1. baddeleyite-type HfO$_{2}$, substitutional La impurity at the Hf site adjacent to an O monovacancy, charge +1, on the O site with 3 Hf at 2.04 to 2.14 Å, atom: O with 4 Hf at 2.10 to 2.42 Å, 2.1 Å from the defect: r2SCAN ground-state Bader charge of O -1.38 e, Δq$_{Bader}$(O) relative to the pristine bulk -0.03 e
2. cubic BAs (F-43m), Sn on B's site, charge +1, no free-carrier scattering, 1e20 defects/cm³: r²SCAN + T-matrix and Boltzmann transport (remark: this method missed its lab check on dopants that give free carriers) lattice thermal conductivity (LTC) at T = 200 K 177 W/m·K, lattice thermal conductivity (LTC) at T = 400 K 119 W/m·K, lattice thermal conductivity (LTC) at T = 600 K 96.3 W/m·K
3. ionizing electron–HfCl$_{2}$(NH$_{3}$) collision in the gas phase that yields the HfCl$_{2}$ cation, a neutral NH$_{3}$ fragment and 2 free electrons: ωB97M-V//ωB97X-D3(BJ) (remark: not checked against measurements; spin-contaminated) thermodynamic threshold energy at 0 K 8.42 eV
4. gaseous WFCl4⁻, triplet, anion of: tetrachlorofluorotungsten: ωB97X-D3(BJ) R_W–F 1.876 angstrom, smallest tungsten–chlorine internuclear separation (central atom to ligand) 2.286 angstrom, max. central atom-ligand distance d(W-Cl) 2.393 angstrom, smallest ∠(Cl–W–Cl) 91 °, maximum bond angle θ(Cl-W-Cl) 176 °, narrowest Cl–W–F angle 88 °
5. reaction CuCl* → Cu* + Cl* on Al-terminated θ-CuAl2(001) precovered with 4.1 CH3 per nm², A = 1.46 nm²: harmonic transition-state theory on optB88-vdW//rev-vdW-DF2 (remark: the same calculation in rev-vdW-DF2 missed its lab check on clean surfaces' barriers; the surface itself rearranges; no saddle, as the path falls straight to the products) decadic logarithm of the reactive sticking coefficient at 300 °C in the absence of blocking by the layer 0.0
6. atomic H adsorbed on hydroxylated monoclinic ZrO2(-111), with 4.5 bridging OH per nm², coverage 0.75 per nm²: r²SCAN+rVV10 (remark: not checked against measurements; a bond of the surface opens) adsorption energy (negative if bound) -0.98 eV, E$_{ads}$ (vs. ½ H$_{2}$) 1.35 eV
7. Si-N bond breaking by HF$_{2}$⁻(aq) in SiCN modeled as a Si(NH$_{2}$)$_{3}$-N(CH$_{3}$)SiH$_{3}$ cluster, microsolvated by 3 extra waters, 1 mol/L etchant, associative route: LC-ωPBE-D3(BJ)/SMD//B3LYP-D4 (remark: this method missed its lab check) ΔG of the product complex vs. separated reactants (25 °C) -15.8 kJ/mol
8. aqueous cleavage of the Si-Ge bond of Si(OSiH3)3-GeH3 (a cluster model of SiGe under its native oxide) by HF, microsolvated by 3 extra waters, 1 mol/L etchant, associative route: r²SCAN-D4/SMD//B3LYP-D4 (remark: this method missed its lab check; ωB97M-V's barriers for Ge and SiGe are far above those from measured etch rates) ΔG‡ at 25 °C (maximum rise in G from the reactants or any prior minimum) 73.1 kJ/mol, common logarithm of the transition-state theory (TST) rate per bond per second in 1 molar etchant at 25 °C 0.0
9. beta-Si$_{3}$N$_{4}$ (P6$_{3}$/m), substitutional C impurity at the N site adjacent to a substitutional C impurity at the Si site, charge -3, C1 symmetry, local vibrational mode: the highest of 2 found about its light atoms, mainly a stretch of C-C: HSE06 at r²SCAN's lattice (remark: further local modes may be missing) harmonic wavenumber 1492 cm-1
10. gas-phase reaction Al(N(CH3)2)2(MeCp) → Al(N(CH3)2)(CH3N)(MeCp) + CH3: RPBE//PBE0-D3(BJ) (remark: not checked against measurements) ΔH_298K of reaction 290.2 kJ/mol
11. polar orthorhombic (Pca21) ZrO2 with Cr on 6.25% of the cation sites and compensating vacancies on 1.56% of the O sites, stress-free, one quasi-random Zr30Cr2O63 cell: r2SCAN (remark: not checked against measurements) lattice constant a 5.277 angstrom, b lattice parameter 5.063 angstrom, lattice constant c 5.081 angstrom
12. single gas-phase pair of neutral Zr and Sb atoms, CM-frame energies, classical scattering off the repulsive wall of the lowest electronic state found: scalar-relativistic r²SCAN (remark: not checked against measurements) σ$_{MT}$(E = 100 eV) 5.49 Å², σ$_{MT}$(E = 300 eV) 3.41 Å², σ$_{MT}$(E = 1000 eV) 1.87 Å², σ$_{MT}$(E = 3000 eV) 1.01 Å²
13. vacancy-compensated Mg-doped HfO$_{2}$ in the antipolar Pbca structure, 3.12% Mg on cation sites, 1.56% V_O on O sites, in-plane lattice fixed to the polar phase's (111) plane at 0% biaxial strain, most stable orientation of this phase, one Hf$_{31}$MgO$_{63}$ special quasirandom structure: HSE06 on r²SCAN+rVV10 geometries (remark: not checked against measurements) highest occupied level relative to that of the polar Pca2_1 film, aligned at the anions -0.09 eV, anion-aligned conduction band edge, with the polar Pca21 film's conduction band edge as zero 0.01 eV
14. the gas-phase dissociation InMe(NEt2)⁻ → In(NEt2) + CH3⁻: ωB97M-V//ωB97X-D3(BJ) (remark: not checked against measurements) dissociation energy D_0 2.35 eV
15. clean bixbyite In$_{2}$O$_{3}$(111), reaction In* + Htfac(g) → In(tfac)* + H* (on O) (tfac = trifluoroacetylacetonate) at a top In atom (originally bonded to 5 O), cell area 1.78 nm²: RPBE//r²SCAN+rVV10 (remark: not checked against measurements; a state may be metastable) energy of reaction for ligand uptake -0.10 eV
16. the reaction CH3CH2CH2CH* → CH3CH2CH2C* + H* on W(110): RPBE//rev-vdW-DF2 (remark: not checked against measurements) surface reaction energy ΔE, each adsorbate in its own cell -0.94 eV
17. W-doped Ti(0001) (one substitutional dopant, site 2.2 Å below the surface): BEEF-vdW on rescaled rev-vdW-DF2 geometries (remark: the same calculation in rev-vdW-DF2 missed its lab check on pure metals; magnetic, but relaxed without spin; reference state: magnetic, but relaxed without spin) segregation energy E$_{seg}$ with respect to the same type of site at a depth of 4.5 Å (negative if this site is favoured) -0.06 eV
18. amorphous gallium zinc oxide with an atomic Ga:Zn ratio of 1:2, Ga atom (bonded to 4 O; 3.00 Å from the defect) at an O vacancy holding one H (charge +1; as H on metal; the missing O was bonded to 4 Zn; nearest metals Zn at 1.8 Å, Zn at 2.0 Å, Zn at 2.5 Å, Zn at 3.0 Å and Ga at 3.0 Å): r2SCAN (remark: such values missed their lab check; a learned potential made the glass) ⁷¹Ga QCC (C_Q) -14.4 MHz, electric field gradient asymmetry parameter 0.85
19. cyclo[CH$_{2}$CH$_{2}$CH$_{2}$CH$_{2}$CHCH]* on Ru(10$\bar{1}$5): rev-vdW-DF2 shortest C–Ru bond length between adsorbate and surface 2.15 angstrom, length of the longest C-C bond within the adsorbed species 1.53 angstrom, d(C–H) in the adsorbate 1.14 angstrom
20. gas-phase dissociation ScCl2(OMe)⁻ → ScCl2⁻ + OCH3: ωB97M-V//ωB97X-D3(BJ) (remark: not checked against measurements; unsure, as CCSD(T) disagrees) dissociation energy D_0 4.64 eV
21. wurtzite Al$_{0.75}$Sc$_{0.25}$N doped with 50% Ga on the cation sites, zero stress, single Ga$_{24}$Sc$_{12}$Al$_{12}$N$_{48}$ SQS, homogeneous polarization switching via the nonpolar h-BN-like phase: PBEsol (remark: not checked against measurements) polarisation switching barrier 208.1 meV per formula unit, E$_{reversed}$ − E$_{initial}$ (dopants fixed in place) 2.9 meV per formula unit
22. H$_{2}$O* + Cl* → HCl* + OH* on γ-TiAl(110) (Al termination): harmonic transition-state theory on optB88-vdW//rev-vdW-DF2 (remark: the same calculation in rev-vdW-DF2 missed its lab check on barriers) log10(k$_{rev}$/s⁻¹) at 300 °C, per site at unit coverages 10.3
23. amorphous In-Ga oxide (In:Ga = 1:5), In atom (neighbours O at 2.09, 2.13, 2.16 and 2.20 Å; nearest metal Ga at 3.25 Å; 1.96 Å from the defect) with the most spin in its sphere at an O vacancy (charge +1; the missing O was bonded to 1 In and 2 Ga; nearest metals Ga at 1.8 Å, In at 2.0 Å, Ga at 2.5 Å, Ga at 3.4 Å and Ga at 3.5 Å): HSE06 on r²SCAN geometries (remark: not checked against measurements; a learned potential made the glass; this method's Ga and In couplings were 30 to 70% too small in two measured radicals; the isotropic part lacks core polarization) Fermi contact term for ¹¹⁵In 4164 MHz, weakest principal hyperfine coupling to the indium-115 nucleus 4093 MHz, A$_{mid}$(¹¹⁵In) (hyperfine principal value of intermediate magnitude) 4095 MHz, largest-magnitude principal value of the ¹¹⁵In hyperfine tensor 4303 MHz
24. gaseous SiF(NMe2)2, name: bis(dimethylamido)fluorosilicon: ωB97X-D3(BJ) Si Hirshfeld charge 0.36 e, F Hirshfeld charge -0.22 e, lowest charge on any dimethylamino ligand from Hirshfeld population analysis -0.08 e, max q$_{Hirshfeld}$(NMe2 ligand) -0.06 e, net Hirshfeld spin population at the Si site 0.69, net Hirshfeld spin population at the F site 0.06
25. a-In–Ga–Zn–O with cation ratio In:Ga:Zn = 4:2:3, Ga atom (bonded to 4 O; 2.87 Å from the defect) at an O vacancy (charge 0; the missing O was bonded to 1 In and 2 Ga; nearest metals Ga at 1.5 Å, In at 1.7 Å, Ga at 2.9 Å, In at 3.0 Å and Zn at 3.2 Å): r2SCAN (remark: such values missed their lab check; a learned potential made the glass) ⁷¹Ga QCC (C_Q) 34.9 MHz, electric field gradient asymmetry parameter 0.55
26. gaseous In(NEtMe)3⁻, doublet, anion of: tris(ethylmethylamido)indium: ωB97X-D3(BJ) In Hirshfeld charge 0.33 e, least positive Hirshfeld charge on one ethylmethylamido ligand -0.46 e, most positive Hirshfeld charge on one ethylmethylamido ligand -0.44 e, net Hirshfeld spin population at the In site 0.62, lowest Hirshfeld spin population on one ethylmethylamido ligand 0.10, highest Hirshfeld spin population on one ethylmethylamido ligand 0.15
27. wurtzite CoO(0001) with 5.7 bridging OH per nm² (a model of cobalt's native oxide), reaction O-H* + Ru(EtCp)2 → O-Ru(EtCp)* + EtCpH (Ru(EtCp)2 = bis(ethylcyclopentadienyl)ruthenium) at a full inhibitor layer of aniline (bound by aniline + OH* → C6H6N* + H2O; 3.6 per nm²), 1.40 nm² cell: r²SCAN+rVV10 (remark: not checked against measurements; other bonds change too) final-state energy with products adsorbed, relative to reactants at infinite separation 1.27 eV, overall reaction energy, separated reactants to separated products 1.42 eV
28. Na (P63/mmc), r2SCAN structure: r²SCAN + Boltzmann transport with a constant mean free path (remark: not checked against measurements) orbital MR (B ⊥ I, Bλ = 100 T nm, three-axis average) 0.00 %, orbital MR (B ⊥ I, Bλ = 1000 T nm, three-axis average) 0.002 %, orbital Δρ$_{∥}$/ρ$_{0}$ averaged over three axes at Bℓ = 100 T·nm 0.00 %, orbital Δρ$_{∥}$/ρ$_{0}$ averaged over three axes at Bℓ = 1000 T·nm 0.001 %
29. N_O defect in a-In-Ga-Zn-O with a cation ratio of In:Ga:Zn = 1:4:1, for E$_{F}$ at the conduction band minimum and ½N$_{2}$ and ½O$_{2}$ reservoirs, at the oxygen site formerly bound to gallium at 1.82 and 1.83 Å and zinc at 2.02 Å: DD-PBE0 (remark: a learned potential made the glass; not checked against measurements, and a related check on crystals missed; a single hole may be bound too weakly; one site in one model) defect formation energy E^f[X^q] for q = 0 4.34 eV
30. amorphous In-Ga-Zn oxide (In:Ga:Zn = 2:1:1), O atom (bonded to 1 In, 1 Ga and 1 Zn; to 2 Ga and 1 Zn without the defect; 1.77 Å from the defect) at an O vacancy (charge +2; the missing O was bonded to 2 In and 2 Ga; nearest metals In at 2.2 Å, In at 2.5 Å, Ga at 2.5 Å, Ga at 2.6 Å and In at 3.0 Å): HSE06 on r²SCAN geometries (remark: such values missed their lab check; a learned potential made the glass; includes a lasting rearrangement of the glass) ¹⁷O C_Q -4.86 MHz
31. monoclinic HfZrO$_{4}$ (Pc), H interstitial, polar orthorhombic phase, Hf and Zr in alternate (001) planes, charge 0, spin 1/2, about C1 symmetry, nucleus: Hf with 7 O at 2.04 to 2.31 Å and 1 H at 2.41 Å, 3.37 Å from the atom with the most spin: PBEsol on HSE06 geometries (remark: hardly checked against measurements for such a metal; this charge is never the stable one; the isotropic part lacks core polarization) ¹⁷⁷Hf Fermi contact hyperfine interaction -5.46 MHz, ¹⁷⁷Hf anisotropic hyperfine parameter b (A∥ = a + 2b) 1.46 MHz
32. a-In–Ga–Zn–O with cation ratio In:Ga:Zn = 1:3:6, O atom (bonded to 1 In, 1 Ga and 2 Zn; 3.07 Å from the defect) at interstitial H (charge -1; as H on metal; nearest metals Ga at 1.6 Å, Ga at 2.3 Å, Zn at 2.6 Å, Zn at 3.1 Å and Zn at 3.3 Å): r2SCAN (remark: such values missed their lab check; a learned potential made the glass; usually not the lowest form at this charge; the sign means little, as η is near 1) ¹⁷O C_Q -2.72 MHz, electric field gradient asymmetry parameter 0.94